{"compound": "PtSi39", "space_group": "I-4", "method": "r2SCAN", "density [g/cm³]": 2.66, "energy above competing phases [meV/atom]": 41, "cohesive energy [eV/atom]": 4.69}
{"compound": "BeSnI4(001)", "space_group": "Cm", "method": "DD-RSH-CAM, with the vacuum from r2SCAN+rVV10", "ionisation energy by DD-RSH-CAM at the most stable face [eV]": 5.83, "electron affinity by DD-RSH-CAM [eV]": 2.78}